DFT results

## ordered Mg0.25Cd0.75Te in No. 160, H in an interstitial position
r2SCAN results
binding energy (BE) of one additional H atom: -1.96 eV
change in cell volume induced by one extra hydrogen atom: 17.7 Å^3
M_tot(host cell + one H atom) − M_tot(host cell): 0.99 μB

## CrTaN2 in No. 194, H in an interstitial position
r2SCAN results
binding energy (BE) of one additional H atom: -0.98 eV
change in cell volume induced by one extra hydrogen atom: 3.4 Å^3
M_tot(host cell + one H atom) − M_tot(host cell): 0.00 μB

## Mo5TcGe6Si6 in No. 35, H in an interstitial position
r2SCAN results
binding energy (BE) of one additional H atom: -1.13 eV
change in cell volume induced by one extra hydrogen atom: 3.9 Å^3
M_tot(host cell + one H atom) − M_tot(host cell): 1.23 μB

## HfFeCo2 in P4/mmm, interstitial H
r2SCAN results
binding energy (BE) of one additional H atom: 0.11 eV
change in cell volume induced by one extra hydrogen atom: 2.3 Å^3
M_tot(host cell + one H atom) − M_tot(host cell): 0.84 μB
total moment difference M_tot(host) − M_tot(host + one H atom): -0.84 μB